First-principles data

We ran PBE+D3(BJ) on rhombohedral Ga<sub>4</sub>TeSe<sub>2</sub>S (R3m) (+3% (0001) biaxial strain) and found that its lattice constant a is 3.928 Å, its lattice constant c is 46.48 Å, its density is 4.783 g/cm³, its mean distance to the nearest neighbour is 2.490 Å, its shortest distance from Ga to its first shell of neighbours is 2.441 Å and its longest distance from Ga to its first shell of neighbours is 2.635 Å.
When monoclinic YScIn<sub>2</sub>N<sub>4</sub> (Cm) is calculated with PBEsol0, the calculated smallest direct gap is 2.933 eV.
When monoclinic MnSSe (P2/m) is calculated with rev-vdW-DF2, the density is 4.968 g/cm³, the mean distance to the nearest neighbour is 2.365 Å, the lattice constant a is 5.636 Å, the lattice constant b is 3.345 Å, the lattice constant c is 5.886 Å and the β of the conventional cell is 90.63 °.
We ran MACE-MPA-0 (machine-learned potential) on tetragonal HfZr<sub>2</sub>SiO<sub>8</sub> (I-4) and found that its volume is 11.0 Å³ per atom.
We ran LAK on orthorhombic Mg<sub>3</sub>SbAs (Cmme) (under 1.5 GPa) and found that its density of states within about 0.2 eV of the Fermi level is 0.031 states/eV per atom.
We ran revPBE on cubic AgSn<sub>2</sub> (Fm-3m) and found that its calculated band gap is 0.00 eV.
In experiments on unstrained Fe3Al (Fm-3m), the saturation moment per atom is 1.3 μB. When D03 triiron aluminide (in the Fe<sub>3</sub>Ga lattice) is calculated with r2SCAN, the net magnetic moment is 1.87 μB per atom.
We ran r2SCAN on Hf2ZrCN2 (Imm2) and found that its density of states within about 0.2 eV of the Fermi level is 0.254 states/eV per atom.